Within DFT (r2SCAN), Ta32Ge32C (R3) (no spin) is found to have a density of 12.55 g cm⁻³, an E_coh of 6.22 eV atom⁻¹ and an electronic DOS g(EF) of 0.296 per eV per atom.
Within RPBE, the TlCu6S4 (001) surface (I4/mmm) is found to have an adsorption energy of intact O2 (RPBE) of -0.20 eV.
calcite CaCO3 (R-3c) was studied in DFT (r2SCAN), where its self-trapped hole level depth equals 2.10 eV, its EST(h⁺) equals 0.92 eV and its O-centered hole polaron level depth equals 2.10 eV.
Within DFT (r2SCAN), the ZnGaAlO4 (110) surface (Imma) (remark: may be polar) is found to have a surface energy per unit area of 2.04 J/m².